When cadmium silicon phosphide in I4̄2d is calculated with rev-vdW-DF2, the isotropic shear modulus is 38.9 GPa, the isotropic Young's modulus is 100 GPa, the isotropic Poisson's ratio is 0.286, the elastic constant C11 is 118 GPa, the elastic constant C12 is 56.7 GPa and the elastic constant C13 is 62.7 GPa.